Calculated properties

With hybrid DFT (HSE06), we obtain for VCsN2 in Fd-3m a calculated VBM–CBM gap of 1.26 eV.